- BeCd4S5 [I-4], at 1 GPa: HISS+SOC theoretical minimum direct energy gap 3.095 eV
- rhombohedral BS (boron monosulfide) [#160]: DFT-HSE06 theoretical minimum direct energy gap 4.247 eV